First-principles data

Task: estimate the LAK on r2SCAN geometries result for a Ga atom (neighbours O at 1.86, 1.87 and 1.94 Å; H at 2.19 Å; nearest metal Zn at 2.72 Å; 1.88 Å from the defect) with the most spin in its sphere at an O vacancy holding one H (charge 0; as H on metal; the missing O was bonded to 2 In and 1 Ga; nearest metals Zn at 1.7 Å, Ga at 1.9 Å, In at 2.4 Å, In at 2.5 Å and In at 3.8 Å) in amorphous indium gallium zinc oxide with an atomic ratio of In:Ga:Zn = 1:2:1 (remark: not checked against measurements; a learned potential made the glass; it may ionize in a larger cell; the isotropic part lacks core polarization; this form is never the stable one in HSE06).
Answer: isotropic ⁶⁹Ga hyperfine coupling 2714 MHz, principal ⁶⁹Ga hyperfine value (smallest in size) 2651 MHz, principal ⁶⁹Ga hyperfine value (middle in size) 2653 MHz and principal ⁶⁹Ga hyperfine value (largest in size) 2838 MHz

Q: What does PBEsol give for Ca$_{2}$Ge$_{2}$Ni$_{3}$ [Pmma, orthorhombic] (r2SCAN structure, axes b < c < a)?
A: The mean Fermi velocity is 3.44 ×10⁵ m/s.

Task: estimate the transition-state theory on r2SCAN+rVV10 result for the reaction CH3* + H* → CH4(g) (recombinative desorption) at two bonded surface atoms (Ga-CH3 and N-H) on otherwise uncovered (10-10) surface of In$_{0.25}$Ga$_{0.75}$N (1.39 nm² cell) (remark: this method missed its lab check on barriers; one random arrangement of the alloy).
Answer: log10 of the rate constant of crossing the barrier in s⁻¹ (700 °C) 1.4, log10 of the rate constant of crossing the barrier in s⁻¹ (900 °C) 3.4 and log10 of the rate constant of crossing the barrier in s⁻¹ (1100 °C) 4.8

Q: What does rev-vdW-DF2 give for a Si$_{2}$Ti(100) slab [Fddd, orthorhombic] (axes: 4.8 × 8.3 × 8.5 Å) (remark: not checked against measurements)?
A: The work function is 4.1 eV.
As measured, Si2Ti (Fddd) has a work function of 3.95 eV.

Q: What does harmonic transition-state theory on RPBE//rev-vdW-DF2 give for the reaction Ni(iPr-amd)* + H* → Ni* + HiPr-amd* on Si-terminated NiSi2(111) (HiPr-amd: N,N'-diisopropylacetamidine, iPr-amd: N,N'-diisopropylacetamidinate) (remark: a much lower path may exist)?
A: The log10 of the forward rate constant in s⁻¹ (200 °C, per site at unit coverages) is -4.7, the log10 of the forward rate constant in s⁻¹ (300 °C, per site at unit coverages) is -1.6, the log10 of the forward rate constant in s⁻¹ (400 °C, per site at unit coverages) is 0.6 and the log10 of the backward rate constant in s⁻¹ (300 °C, per site at unit coverages) is 4.2.

Task: estimate the r2SCAN result for an O atom (bonded to 1 Ga and 2 Zn; 3.05 Å from the defect) at interstitial H (charge +1; as a hydroxyl; nearest metals Ga at 2.4 Å, In at 2.7 Å, Ga at 2.8 Å, Zn at 2.9 Å and In at 3.5 Å) in underdense amorphous InGaZnO$_{4}$ of density 5.53 g/cm³ (remark: not checked against measurements; a learned potential made the glass; without the cell's charged background, about 0.2 eV higher per unit of positive charge; with the core hole its sign may differ).
Answer: initial-state O 1s binding-energy shift (relative to its element's mean in the defect-free film) 0.06 eV and initial-state O 1s binding-energy shift (relative to the same atom without the defect) 0.42 eV

Task: estimate the r2SCAN+rVV10 result for a bilayer of MoSSe (S-Mo-Se from the bottom) sliding from AbA BcB to AbA CaC stacking (sites lettered from the bottom, anions in capitals).
Answer: lattice constant (fixed at the lone layer's) 3.236 Å

Task: estimate the LAK on r2SCAN geometries result for an O atom (bonded to 2 In and 2 Zn; 2.94 Å from the defect) at interstitial H (charge -1; as a hydroxyl; nearest metals In at 2.3 Å, In at 2.5 Å, Zn at 2.5 Å, In at 2.6 Å and In at 2.8 Å) in amorphous indium gallium zinc oxide with an atomic ratio of In:Ga:Zn = 4:2:3 (remark: such values missed their lab check; a learned potential made the glass; metals trap two of the electrons, and in HSE06 such forms are almost never as stable as charge +1).
Answer: quadrupole coupling C_Q of ¹⁷O 2.96 MHz

Q: What does r2SCAN give for a vacant O site with 2 fluorine atoms introduced, located close to where amorphous Al$_{2}$O$_{3}$ meets the (001) face of bixbyite In$_{2}$O$_{3}$ (0.0 Å into the bixbyite In2O3 from interface 1) (remark: one site in one model; not checked against measurements)?
A: The passivation reaction energy (negative if exothermic) exchanging atoms with F2 molecules (Fermi level at mid-gap of bixbyite In2O3) is -7.74 eV and the passivation reaction energy (negative if exothermic) from 2 HF, releasing H2 (Fermi level at mid-gap of bixbyite In2O3) is -2.11 eV.

Q: What does r2SCAN give for Sr/Si co-substituted wurtzite GaN with cation-site fractions of 4.17% Sr and 4.17% Si (stress-free, one quasi-random Ga44Sr2Si2N48 cell, single domain) (remark: the same calculation in r2SCAN+rVV10 missed its lab check)?
A: The piezoelectric constant d33 is 2.7 pm/V, the piezoelectric constant d31 is -1.4 pm/V, the piezoelectric constant d15 is -3.4 pm/V and the piezoelectric constant d33,f of a clamped film (along c) is 1.92 pm/V.

Task: estimate the r2SCAN+rVV10 result for a free-standing (111) film of 5 cation layers cut from monoclinic (P21/c) ZrO2 (with 3 H2O taken up on each face per 49 Å² cell) (remark: not checked against measurements; sensitive to the arrangement of H; the k-mesh can miss a band edge).
Answer: ionisation energy (mean of both faces) 6.76 eV, electron affinity (mean of both faces) 2.44 eV and theoretical band gap (counting any surface states) 4.3 eV

Task: estimate the HSE06 ΔSCF on r2SCAN geometries result for a Ga atom (neighbours O at 1.91, 1.92, 2.02, 2.09 and 2.25 Å; H at 1.66 Å; nearest metal Ga at 3.02 Å; 1.66 Å from the defect) at interstitial H (charge -1; as H on metal; nearest metals Ga at 1.7 Å, In at 2.3 Å, Ga at 2.5 Å, In at 2.8 Å and In at 3.1 Å) in In-Ga-O in the amorphous phase (In:Ga at. ratio 1:5) (remark: not checked against measurements; a learned potential made the glass; usually not the lowest form at this charge; without the cell's charged background, about 0.2 eV higher per unit of positive charge).
Answer: core-level Ga 2p binding-energy shift (relative to its element's mean in the defect-free film) -0.60 eV

Task: estimate the HSE06 ΔSCF on r2SCAN geometries result for the vacancy–Ga complex (V$_\text{N}$–Ga$_\text{Al}$) in wurtzite AlN (charge -1, atom: N with 3 Al at 1.86 to 1.87 Å and 1 Ga at 2.04 Å, 2.0 Å from the defect) (remark: such values missed their lab check).
Answer: core-level N 1s binding-energy shift (relative to the perfect crystal) -0.85 eV

Task: estimate the RPBE//rev-vdW-DF2 result for a CH$_{3}$CH(CH$_{3}$)O adlayer on the Al-terminated γ-TiAl(110) surface (1.37 nm² cell) (remark: not checked against measurements).
Answer: mean formation energy per adsorbate (0.7 per nm², against CH4(g), H2O(g) and H2(g)) 1.84 eV, mean formation energy per adsorbate (1.5 per nm², against CH4(g), H2O(g) and H2(g)) 1.85 eV, mean formation energy per adsorbate (2.2 per nm², against CH4(g), H2O(g) and H2(g)) 1.98 eV, mean formation energy per adsorbate (2.9 per nm², against CH4(g), H2O(g) and H2(g)) 1.95 eV, mean formation energy per adsorbate (3.7 per nm², against CH4(g), H2O(g) and H2(g)) 2.03 eV and mean formation energy per adsorbate (4.4 per nm², against CH4(g), H2O(g) and H2(g)) 2.14 eV

Q: What does r2SCAN molecular dynamics give for one impact of a neutral 25 eV Ar atom on fluorinated (-111)-oriented surface of monoclinic-phase HfO$_{2}$ with fluorine at 18.3 atoms per square nanometre (incident along the normal, aimed at a point 0.1 Å from the highest Hf atom, on a line that passes 0.54 Å from F 1.8 Å above the top and 0.10 Å from Hf at the top, slab at 0 K, depths below the host's highest atom, negative above it) (remark: one trajectory, not a mean)?
A: The distance from the projectile to its nearest atom (at 1.2 fs) is 3.22 Å, the distance from the projectile to its nearest atom (at 7.1 fs) is 2.58 Å, the distance from the projectile to its nearest atom (at 13.1 fs) is 1.97 Å, the distance from the projectile to its nearest atom (at 19.7 fs) is 1.57 Å, the distance from the projectile to its nearest atom (at 21.4 fs) is 1.58 Å and the distance from the projectile to its nearest atom (at 30.5 fs) is 2.27 Å.

Q: What does r2SCAN give for interstitial Zr in diamond cubic Si [Fd-3m] (in its lowest form at each charge) (remark: the spin is unsure)?
A: The lowest principal value of the elastic dipole (positive if it expands the crystal) (charge +2, Fermi level at the valence band top) is 10.5 eV, the middle principal value of the elastic dipole (positive if it expands the crystal) (charge +2, Fermi level at the valence band top) is 10.5 eV and the highest principal value of the elastic dipole (positive if it expands the crystal) (charge +2, Fermi level at the valence band top) is 12.0 eV.

Q: What does RPBE ΔSCF on r2SCAN+rVV10 geometries give for a C atom (in C2H6ClSi; bonded to 3 H and Si; one of 2 alike) of reacted SiMe2Cl2 (split into C2H6ClSi (on O and Ru) and Cl (on Ru)) on (2×2)-O/Ru(0001) (0.25 ML, hcp hollow) (coverage 0.99 per nm²) (remark: not checked against measurements; other products may be lower; the hole is probably overscreened in this small cell)?
A: The core-level C 1s binding-energy shift (relative to C bonded to 3 H and Si in gaseous SiMe2Cl2, after adding the adsorbate-free surface's work function) is -0.92 eV.

Q: What does optB88-vdW//r2SCAN+rVV10 give for an inhibitor layer of trichloro(propyl)silane (bound by Si(nPr)Cl3 → SiC3H7* + 3 Cl*) on clean W(110) (1.48 nm² cell) (remark: r2SCAN+rVV10 missed its lab check on layers' densities and losses)?
A: The saturation coverage (until sites run out or further molecules gain over 0.9 eV less than the first) is 1.3 molecules per nm².

Task: estimate the HSEsol result for the H–Mg complex (H$_\text{i}$–Mg$_\text{Ga}$) in beta-Ga$_{2}$O$_{3}$ (in its lowest form at each charge) (remark: not checked against measurements).
Answer: relaxation volume (charge 0) 4.1 Å³, slope of the formation energy with tensile biaxial strain in the (001) plane (charge 0) -91 meV/% and slope of the formation energy with tensile strain under uniaxial stress along [100] (charge 0) -45 meV/%

Task: estimate the HSE06+rVV10 on r2SCAN+rVV10 geometries result for isolated Al atom on defective free-standing ML 1H-WS$_{2}$ (one V_S, upper S sublayer) (where it lands from above, in a periodic sheet of 80 atoms).
Answer: highest filled level relative to the vacuum (on the atom's side) -5.84 eV and lowest empty level relative to the vacuum (on the atom's side) -4.57 eV

Task: estimate the HSE06 on r2SCAN geometries result for an O atom (bonded to 1 In, 1 Ga and 1 Zn; 2.56 Å from the defect) at an O vacancy (charge +2; the missing O was bonded to 2 In and 1 Zn; nearest metals In at 2.1 Å, In at 2.4 Å, Zn at 2.7 Å, Ga at 3.1 Å and Zn at 3.4 Å) in amorphous indium gallium zinc oxide with an atomic ratio of In:Ga:Zn = 2:1:2 (remark: such values missed their lab check; a learned potential made the glass; the sign means little, as η is near 1).
Answer: quadrupole coupling C_Q of ¹⁷O -5.60 MHz

Q: What does HSE06 ΔSCF on r2SCAN+rVV10 geometries give for a C atom (in C6H18HfN3; bonded to 3 H and N; one of 6 alike) of the adsorbed product of the step Si-H* + Hf(NMe2)4 → Si-Hf(NMe2)3* + HNMe2 on Si0.5Ge0.5(100)-(2×1), with one H on each dimer atom (coverage 0.82 per nm²) (remark: its lab check passed, but had no case like this; one random arrangement of the alloy; the product may have lower forms)?
A: The core-level C 1s binding energy (from the vacuum level of the adsorbate-free surface, calibrated to one measured line) is 290.81 eV.

Task: estimate the r2SCAN result for copper interstitial in amorphous Y$_{2}$O$_{3}$ (charge 0, mean over cells' lowest sites) (remark: a learned potential made the glass; charge or spin leaves the guest in some cells).
Answer: Bader charge of Cu 0.26 e and net spin moment 1 μB

Task: estimate the HISS result for hydrogen interstitial close to the amorphous Al$_{2}$O$_{3}$/amorphous InGaZnO$_{4}$ interface (6.5 Å into the amorphous InGaZnO4 from interface 2, bonded to 1 O at charge +1, bonded to 2 Zn at charge -1) (remark: one site in one model; shallow levels aren't counted).
Answer: stable charge across the gap of amorphous InGaZnO4 1 e